Relaxed structures from a DFT study of MoCl4 adsorbed on Mo(321) precovered with 7.2 CH3 per nm²

They can include metastable forms and reference structures, such as a clean host or a free molecule. Learned potentials proposed many of the starting structures, and made any amorphous part.

A slab (C8Cl4H24Mo67), relaxed in rev-vdW-DF2 with the first 30 atoms held:
103
Lattice="9.9571 0 0 -1.9914 11.1768 0 0 0 25" pbc="T T F"
Mo 0 0 6
Mo 7.966 1.863 6
Mo 5.974 3.726 6
Mo 3.983 5.588 6
Mo 1.991 7.451 6
Mo 0 9.314 6
Mo 2.987 0.532 6.841
Mo 0.996 2.395 6.841
Mo 8.961 4.258 6.841
Mo 6.97 6.121 6.841
Mo 4.978 7.983 6.841
Mo 2.987 9.846 6.841
Mo 5.974 1.065 7.683
Mo 3.983 2.927 7.683
Mo 1.991 4.79 7.683
Mo 0 6.653 7.683
Mo 7.966 8.516 7.683
Mo 5.974 10.379 7.683
Mo 8.961 1.597 8.525
Mo 6.97 3.46 8.525
Mo 4.978 5.322 8.525
Mo 2.987 7.185 8.525
Mo 0.996 9.048 8.525
Mo -0.996 10.911 8.525
Mo 3.983 0.266 9.366
Mo 1.991 2.129 9.366
Mo 0 3.992 9.366
Mo 7.966 5.854 9.366
Mo 5.974 7.717 9.366
Mo 3.983 9.58 9.366
Mo 7 0.787 10.22
Mo 5.002 2.662 10.169
Mo 3 4.524 10.192
Mo 0.988 6.418 10.214
Mo -0.992 8.267 10.243
Mo 6.979 10.112 10.242
Mo 8.002 3.178 11.044
Mo 6.016 5.039 11.035
Mo 4.004 6.896 10.996
Mo 2.007 8.788 11.047
Mo 0.028 1.319 11.066
Mo 0.04 10.62 11.089
Mo 3.016 1.852 11.838
Mo 1.019 3.764 11.838
Mo 5.028 0.003 11.924
Mo 8.957 5.592 11.903
Mo 6.967 7.464 11.926
Mo 5.023 9.327 11.97
Mo 5.98 2.355 12.7
Mo 3.97 4.188 12.689
Mo 1.98 6.076 12.681
Mo 8.013 9.781 12.813
Mo 8.028 0.467 12.855
Mo -0.023 7.88 12.857
Mo 1.083 1.179 13.387
Mo 4.94 6.612 13.408
Mo 2.911 8.502 13.378
Mo 9.044 3.025 13.528
Mo 6.949 4.801 13.566
Mo 1.051 10.442 13.568
Mo 2.058 3.504 14.263
Mo 3.964 1.648 14.443
Mo -0.016 5.271 14.385
Mo 7.882 7.116 14.442
Mo 3.94 10.885 14.507
Mo 5.569 8.717 14.575
H -1.742 9.935 14.871
C -0.917 10.717 14.876
Mo 6.848 2.278 15.03
H 0.36 7.938 15.036
C 1.235 8.646 14.978
H 4.359 5.907 15.233
H 2.104 7.985 15.241
Cl 8.148 0.281 15.379
H 0.601 0.438 15.354
C 4.594 6.93 15.655
H -0.234 10.367 15.661
H 2.858 4.852 15.841
Cl 6.1 4.342 15.924
C 1.767 5.077 15.924
H 1.147 9.296 15.868
H 1.751 6.176 15.976
Cl 9.036 3.039 16.084
H 3.642 7.232 16.098
C 2.54 2.215 16.169
H 1.47 2.521 16.183
C -1.006 6.258 16.277
C 7.219 8.391 16.28
H 2.493 1.159 16.486
H -0.421 5.359 16.539
H 5.297 6.703 16.468
H 8.254 8.719 16.463
H 6.658 9.331 16.451
C 4.172 9.593 16.458
Cl 5.205 1.194 16.557
H 7.981 6.018 16.739
H 3.115 9.376 16.672
H -0.528 7.081 16.828
H 4.718 8.719 16.823
H 1.434 4.678 16.895
H 3.054 2.786 16.956
H 6.93 7.726 17.107
H 4.515 10.397 17.118

A slab (C8Cl4H24Mo67), relaxed in rev-vdW-DF2 with the first 30 atoms held:
103
Lattice="9.9571 0 0 -1.9914 11.1768 0 0 0 25" pbc="T T F"
Mo 0 0 6
Mo 7.966 1.863 6
Mo 5.974 3.726 6
Mo 3.983 5.588 6
Mo 1.991 7.451 6
Mo 0 9.314 6
Mo 2.987 0.532 6.841
Mo 0.996 2.395 6.841
Mo 8.961 4.258 6.841
Mo 6.97 6.121 6.841
Mo 4.978 7.983 6.841
Mo 2.987 9.846 6.841
Mo 5.974 1.065 7.683
Mo 3.983 2.927 7.683
Mo 1.991 4.79 7.683
Mo 0 6.653 7.683
Mo 7.966 8.516 7.683
Mo 5.974 10.379 7.683
Mo 8.961 1.597 8.525
Mo 6.97 3.46 8.525
Mo 4.978 5.322 8.525
Mo 2.987 7.185 8.525
Mo 0.996 9.048 8.525
Mo -0.996 10.911 8.525
Mo 3.983 0.266 9.366
Mo 1.991 2.129 9.366
Mo 0 3.992 9.366
Mo 7.966 5.854 9.366
Mo 5.974 7.717 9.366
Mo 3.983 9.58 9.366
Mo 6.989 0.803 10.212
Mo 4.992 2.667 10.169
Mo 2.99 4.539 10.216
Mo 0.995 6.415 10.22
Mo 6.985 10.115 10.228
Mo -0.986 8.265 10.253
Mo 7.996 3.19 11.045
Mo 6.023 5.04 11.034
Mo 4.013 6.907 11.016
Mo 0.015 1.327 11.055
Mo 2.008 8.762 11.09
Mo 0.042 10.621 11.084
Mo 3.005 1.853 11.841
Mo 1.014 3.766 11.86
Mo -0.979 5.588 11.93
Mo 7.01 7.461 11.877
Mo 4.996 9.335 11.88
Mo 3.016 11.168 11.917
Mo 5.965 2.347 12.682
Mo 3.97 4.132 12.699
Mo 7.989 0.469 12.806
Mo 2.004 6.059 12.789
Mo 7.986 9.785 12.81
Mo -0.013 7.879 12.87
Mo 1.046 1.209 13.375
Mo 4.995 6.65 13.364
Mo 2.968 8.496 13.497
Mo 8.978 3.007 13.566
Mo 6.908 4.795 13.554
Mo 1.004 10.44 13.559
Mo 2.006 3.441 14.325
Mo -0.095 5.217 14.443
Mo 7.849 7.123 14.42
Mo 5.867 8.928 14.37
Mo 3.947 1.609 14.461
Mo 3.928 10.83 14.459
H 2.467 5.876 14.71
C 3.291 6.661 14.81
H -1.736 9.941 14.841
C -0.93 10.747 14.859
Mo 6.722 2.232 15.031
H 0.214 7.953 14.963
C 1.064 8.722 14.973
H 4.189 6.001 15.07
H 0.514 0.488 15.23
H 1.91 8.1 15.297
Cl 8.092 0.256 15.468
H 3.079 7.052 15.817
H -0.356 10.483 15.754
Cl 5.883 4.349 15.886
H 0.872 9.308 15.888
Cl 8.865 2.999 16.121
C 2.52 2.075 16.186
H 1.442 2.357 16.201
C 1.494 4.804 16.201
H 4.654 8.235 16.21
C 4.198 9.248 16.183
H 2.59 4.639 16.279
C 8.786 6.188 16.288
C 7.148 8.451 16.272
H 1.383 5.881 16.409
H 3.144 9.091 16.448
H 2.495 1.01 16.466
H 8.223 8.556 16.485
H 6.76 9.449 16.53
Cl 5.179 0.926 16.563
H -0.752 5.223 16.607
H 7.75 6.082 16.648
H -0.653 6.958 16.878
H 3.02 2.625 16.997
H 1.029 4.254 17.03
H 6.711 7.766 17.012
H 4.656 9.814 17.007

A slab (C8Cl4H24Mo67), relaxed in rev-vdW-DF2 with the first 30 atoms held:
103
Lattice="9.9571 0 0 -1.9914 11.1768 0 0 0 25" pbc="T T F"
Mo 0 0 6
Mo 7.966 1.863 6
Mo 5.974 3.726 6
Mo 3.983 5.588 6
Mo 1.991 7.451 6
Mo 0 9.314 6
Mo 2.987 0.532 6.841
Mo 0.996 2.395 6.841
Mo 8.961 4.258 6.841
Mo 6.97 6.121 6.841
Mo 4.978 7.983 6.841
Mo 2.987 9.846 6.841
Mo 5.974 1.065 7.683
Mo 3.983 2.927 7.683
Mo 1.991 4.79 7.683
Mo 0 6.653 7.683
Mo 7.966 8.516 7.683
Mo 5.974 10.379 7.683
Mo 8.961 1.597 8.525
Mo 6.97 3.46 8.525
Mo 4.978 5.322 8.525
Mo 2.987 7.185 8.525
Mo 0.996 9.048 8.525
Mo -0.996 10.911 8.525
Mo 3.983 0.266 9.366
Mo 1.991 2.129 9.366
Mo 0 3.992 9.366
Mo 7.966 5.854 9.366
Mo 5.974 7.717 9.366
Mo 3.983 9.58 9.366
Mo 6.987 0.793 10.209
Mo 4.977 2.669 10.187
Mo 2.997 4.525 10.209
Mo 1.016 6.407 10.206
Mo -0.987 8.268 10.228
Mo 6.973 10.106 10.207
Mo 8.008 3.191 11.028
Mo 5.999 5.047 11.039
Mo 0.028 10.647 11.045
Mo 0.038 1.309 11.078
Mo 4.019 6.908 11.063
Mo 2.023 8.79 11.057
Mo 2.998 1.862 11.897
Mo 1.027 3.739 11.888
Mo -0.99 5.573 11.871
Mo 6.976 7.443 11.866
Mo 4.965 9.332 11.926
Mo 2.983 11.169 11.942
Mo 5.996 2.401 12.624
Mo 1.958 6.116 12.717
Mo 0.01 7.951 12.693
Mo 7.966 0.501 12.768
Mo 3.989 4.213 12.828
Mo 7.956 9.798 12.818
Mo 4.999 6.698 13.443
Mo 1.097 1.114 13.455
Mo 8.989 2.905 13.544
Mo 1.018 10.337 13.545
Mo 7.029 4.827 13.555
Mo 2.974 8.497 13.581
Mo 1.815 3.511 14.348
Mo 0.011 5.405 14.322
Mo 7.954 7.148 14.312
Mo 5.952 8.993 14.356
Mo 3.93 1.753 14.465
Mo 4.029 11.008 14.479
H 8.091 9.782 14.808
Mo 6.781 2.306 14.893
C -1.031 10.579 14.866
Cl 3.923 4.083 15.348
C 3.753 7.175 15.372
H 0.483 0.183 15.493
H 4.562 6.41 15.513
C 2.178 9.49 15.507
H -0.326 10.055 15.531
H 2.834 6.621 15.614
H 1.41 10.265 15.724
H 0.801 7.065 15.808
H -0.507 8.193 15.805
C -0.299 7.111 15.879
Cl 8.953 2.119 16.012
H 1.825 8.576 16.001
Cl 6.772 4.485 16.108
C 2.416 1.68 16.192
H 1.332 1.871 16.15
C 6.869 7.802 16.216
H 3.942 7.903 16.171
H 3.009 9.837 16.158
H 6.575 10.119 16.201
C 5.483 10.312 16.178
C 0.943 4.552 16.259
H 7.164 6.751 16.402
H 7.485 0.191 16.463
H 2.484 0.634 16.521
Cl 5.268 1.198 16.56
H -0.12 4.687 16.552
H 5.831 7.816 16.569
H 1.544 5.348 16.72
H 1.208 3.624 16.776
H -0.606 6.769 16.878
H 7.462 8.429 16.899
H 2.826 2.307 16.996
H 5.028 9.751 17.009

A slab (C8Cl4H24Mo67), relaxed in rev-vdW-DF2 with the first 30 atoms held:
103
Lattice="9.9571 0 0 -1.9914 11.1768 0 0 0 25" pbc="T T F"
Mo 0 0 6
Mo 7.966 1.863 6
Mo 5.974 3.726 6
Mo 3.983 5.588 6
Mo 1.991 7.451 6
Mo 0 9.314 6
Mo 2.987 0.532 6.841
Mo 0.996 2.395 6.841
Mo 8.961 4.258 6.841
Mo 6.97 6.121 6.841
Mo 4.978 7.983 6.841
Mo 2.987 9.846 6.841
Mo 5.974 1.065 7.683
Mo 3.983 2.927 7.683
Mo 1.991 4.79 7.683
Mo 0 6.653 7.683
Mo 7.966 8.516 7.683
Mo 5.974 10.379 7.683
Mo 8.961 1.597 8.525
Mo 6.97 3.46 8.525
Mo 4.978 5.322 8.525
Mo 2.987 7.185 8.525
Mo 0.996 9.048 8.525
Mo -0.996 10.911 8.525
Mo 3.983 0.266 9.366
Mo 1.991 2.129 9.366
Mo 0 3.992 9.366
Mo 7.966 5.854 9.366
Mo 5.974 7.717 9.366
Mo 3.983 9.58 9.366
Mo 6.98 0.803 10.215
Mo 4.984 2.669 10.188
Mo 2.999 4.537 10.234
Mo 1.002 6.406 10.217
Mo -0.983 8.253 10.222
Mo 6.987 10.107 10.198
Mo 0.016 1.331 11.047
Mo 7.995 3.196 11.047
Mo 6.028 5.039 11.049
Mo 4.019 6.904 11.014
Mo 2.005 8.77 11.078
Mo 0.037 10.616 11.091
Mo 7.034 7.459 11.841
Mo 3.008 1.852 11.863
Mo 1.019 3.773 11.875
Mo -0.961 5.576 11.93
Mo 4.978 9.35 11.878
Mo 2.975 11.17 11.922
Mo 7.964 0.524 12.718
Mo 5.967 2.344 12.723
Mo 3.996 4.197 12.74
Mo 2.051 6.088 12.802
Mo 0.025 7.881 12.85
Mo 7.945 9.794 12.78
Mo 5.052 6.705 13.349
Mo 1.022 1.211 13.38
Mo 3.05 8.565 13.447
Mo 8.99 2.953 13.609
Mo 6.948 4.769 13.574
Mo 0.881 10.404 13.614
Mo 1.983 3.474 14.341
Mo 5.991 9.06 14.259
Mo -0.088 5.229 14.434
Mo 7.887 7.127 14.408
Mo 3.889 1.582 14.462
Mo 3.811 10.8 14.46
C 3.628 5.609 14.633
H 2.632 6.041 14.907
H 8.137 9.991 14.875
C -1.035 10.824 14.925
C 0.276 8.414 15.014
Mo 6.811 2.018 15.066
H 0.341 0.547 15.226
H 3.761 4.656 15.204
H 4.365 6.26 15.22
H 0.823 9.345 15.361
H 0.904 7.638 15.468
H 2.907 8.032 15.605
H -0.651 8.474 15.633
Cl 6.081 4.189 15.891
C 3.183 9.087 15.858
H -0.496 10.595 15.854
Cl 5.876 10.957 15.962
Cl 8.913 2.694 16.145
C 2.486 2.1 16.197
H 1.415 2.397 16.23
C 6.55 7.867 16.185
C 1.383 4.823 16.278
C 8.677 6.077 16.269
H 5.608 8.454 16.271
H -0.826 5.072 16.406
H 1.336 5.917 16.438
H 2.324 9.482 16.422
H 2.447 1.036 16.475
H 2.428 4.582 16.512
H 6.219 6.874 16.515
Cl 5.107 0.942 16.582
H 3.997 8.978 16.587
H 7.716 5.867 16.741
H -0.709 6.763 16.914
H 3.006 2.636 17.004
H 7.205 8.308 16.955
H 0.791 4.346 17.068

A slab (C8Cl4H24Mo67), relaxed in rev-vdW-DF2 with the first 30 atoms held:
103
Lattice="9.9571 0 0 -1.9914 11.1768 0 0 0 25" pbc="T T F"
Mo 0 0 6
Mo 7.966 1.863 6
Mo 5.974 3.726 6
Mo 3.983 5.588 6
Mo 1.991 7.451 6
Mo 0 9.314 6
Mo 2.987 0.532 6.841
Mo 0.996 2.395 6.841
Mo 8.961 4.258 6.841
Mo 6.97 6.121 6.841
Mo 4.978 7.983 6.841
Mo 2.987 9.846 6.841
Mo 5.974 1.065 7.683
Mo 3.983 2.927 7.683
Mo 1.991 4.79 7.683
Mo 0 6.653 7.683
Mo 7.966 8.516 7.683
Mo 5.974 10.379 7.683
Mo 8.961 1.597 8.525
Mo 6.97 3.46 8.525
Mo 4.978 5.322 8.525
Mo 2.987 7.185 8.525
Mo 0.996 9.048 8.525
Mo -0.996 10.911 8.525
Mo 3.983 0.266 9.366
Mo 1.991 2.129 9.366
Mo 0 3.992 9.366
Mo 7.966 5.854 9.366
Mo 5.974 7.717 9.366
Mo 3.983 9.58 9.366
Mo 6.988 0.81 10.208
Mo 4.994 2.664 10.189
Mo 2.994 4.537 10.206
Mo 0.998 6.415 10.234
Mo -0.983 8.248 10.221
Mo 6.983 10.108 10.213
Mo 7.991 3.2 11.031
Mo 6.021 5.04 11.029
Mo 0.024 1.34 11.062
Mo 4.018 6.928 11.053
Mo 2.008 8.79 11.072
Mo 0.041 10.615 11.086
Mo 3.005 1.868 11.861
Mo 1.011 3.732 11.857
Mo -0.982 5.578 11.916
Mo 6.991 7.449 11.88
Mo 4.977 9.355 11.904
Mo 3.007 11.149 11.898
Mo 8.007 0.55 12.721
Mo 5.984 2.367 12.722
Mo 3.97 4.247 12.698
Mo 1.985 6.082 12.712
Mo 7.931 9.807 12.741
Mo -0.024 7.927 12.874
Mo 4.989 6.675 13.407
Mo 1.071 1.123 13.473
Mo 6.94 4.795 13.541
Mo 9.012 2.933 13.564
Mo 2.984 8.458 13.559
Mo 0.977 10.443 13.561
Mo 4.047 1.659 14.288
Mo 2.103 3.492 14.311
Mo 6.062 9.172 14.277
Mo -0.014 5.227 14.383
Mo 7.88 7.117 14.412
Mo 3.865 11.001 14.469
H 0.241 7.82 14.858
C 1.014 8.678 14.902
Mo 6.905 2.125 15.232
H 1.916 8.13 15.28
C 4.009 7.366 15.39
C -0.609 11.058 15.351
H 4.716 6.492 15.483
H 0.669 0.729 15.554
H -1.185 10.15 15.57
Cl 6.09 4.393 15.773
H 2.86 5.043 15.8
H 0.691 9.209 15.807
C 1.758 5.072 15.925
H 3.137 6.978 15.923
Cl 5.967 11.109 15.901
Cl 9.214 2.964 16.036
H 1.531 6.15 15.969
H 4.436 8.137 16.041
H 2.152 0.017 16.123
C 3.125 2.524 16.188
C 6.934 8.154 16.238
C -1.035 6.245 16.256
H 3.68 1.586 16.448
H -0.373 5.393 16.505
H 6.114 8.853 16.495
C 2.981 10.501 16.451
H 2.118 2.368 16.615
H 1.906 10.633 16.627
H 6.598 7.226 16.722
H 3.201 9.444 16.662
H 3.649 3.3 16.761
H 8.005 5.923 16.764
H -0.597 7.103 16.79
H 7.791 8.565 16.794
H 1.503 4.632 16.901
H 3.516 11.114 17.191
Cl 6.438 2.039 17.621

A slab (C8H24Mo66), relaxed in rev-vdW-DF2 with the first 30 atoms held:
98
Lattice="9.9571 0 0 -1.9914 11.1768 0 0 0 25" pbc="T T F"
Mo 0 0 6
Mo 7.966 1.863 6
Mo 5.974 3.726 6
Mo 3.983 5.588 6
Mo 1.991 7.451 6
Mo 0 9.314 6
Mo 2.987 0.532 6.841
Mo 0.996 2.395 6.841
Mo 8.961 4.258 6.841
Mo 6.97 6.121 6.841
Mo 4.978 7.983 6.841
Mo 2.987 9.846 6.841
Mo 5.974 1.065 7.683
Mo 3.983 2.927 7.683
Mo 1.991 4.79 7.683
Mo 0 6.653 7.683
Mo 7.966 8.516 7.683
Mo 5.974 10.379 7.683
Mo 8.961 1.597 8.525
Mo 6.97 3.46 8.525
Mo 4.978 5.322 8.525
Mo 2.987 7.185 8.525
Mo 0.996 9.048 8.525
Mo -0.996 10.911 8.525
Mo 3.983 0.266 9.366
Mo 1.991 2.129 9.366
Mo 0 3.992 9.366
Mo 7.966 5.854 9.366
Mo 5.974 7.717 9.366
Mo 3.983 9.58 9.366
Mo 6.993 0.802 10.214
Mo 4.998 2.667 10.21
Mo 3.003 4.523 10.209
Mo 1.005 6.394 10.213
Mo -0.98 8.261 10.224
Mo 6.981 10.124 10.236
Mo 0.044 1.329 11.048
Mo 4.009 6.904 11.027
Mo 8.009 3.166 11.055
Mo 6.004 5.054 11.065
Mo 2.015 8.783 11.064
Mo 0.027 10.633 11.081
Mo 2.998 11.171 11.846
Mo 3.006 1.856 11.906
Mo 1.002 3.738 11.892
Mo 8.958 5.586 11.86
Mo 6.957 7.466 11.896
Mo 4.988 9.303 11.9
Mo 3.974 4.252 12.738
Mo 1.974 6.104 12.72
Mo -0.05 7.934 12.745
Mo 7.949 9.838 12.744
Mo 7.987 0.496 12.784
Mo 5.991 2.371 12.755
Mo 6.979 4.824 13.418
Mo 1.053 1.137 13.521
Mo 9.015 2.972 13.459
Mo 2.969 8.537 13.457
Mo 4.963 6.691 13.562
Mo 1.016 10.399 13.615
Mo 4.028 1.579 14.244
Mo 7.97 7.196 14.307
Mo 4.055 10.934 14.268
Mo 2.065 3.586 14.366
Mo -0.075 5.297 14.355
Mo 5.89 9.002 14.399
C 1.702 8.975 15.384
C 1.941 0.134 15.494
H 2.394 8.093 15.459
H 1.015 0.791 15.598
H 0.731 8.526 15.641
C 4.797 6.901 15.799
H 5.094 5.836 15.92
H -1.265 8.532 15.949
H -0.363 10.363 15.947
C 1.495 5.104 16.022
H 1.105 6.152 16.022
C 7.596 8.746 15.982
H 7.569 9.848 15.987
C 3.507 2.939 16.066
H 2.581 5.274 16.066
H 2.654 0.592 16.201
H 4.329 2.167 16.225
C 8.504 5.822 16.152
H 3.783 7.018 16.207
H 2.008 9.663 16.187
C 4.947 10.27 16.244
H 4.027 3.873 16.322
H 8.636 4.728 16.315
H 7.407 5.955 16.267
H 4.05 10.941 16.42
H 5.48 7.459 16.453
H 5.791 10.84 16.657
H 2.773 2.705 16.857
H 7.227 8.369 16.95
H 4.732 9.409 16.894
H 1.162 4.634 16.963
H -0.966 6.355 16.984
